{"formula": "zirconium(III) nitride", "sg": "Fm-3m", "case": "dissolved Na, rich limits from the elemental reference phases or the onset of spontaneous vacancy formation, neglecting secondary compound phases", "xc": "optB86b-vdW on r2SCAN geometries", "remark": "the same calculation in r2SCAN missed its lab check", "equilibrium activation energy for diffusion by the Zr vacancy mechanism, relative to its most stable site (Zr-rich limit) [eV]": 6.72, "activation energy for Zr-vacancy-mediated diffusion at equilibrium under N-rich conditions, referenced to the most stable site [eV]": 3.90}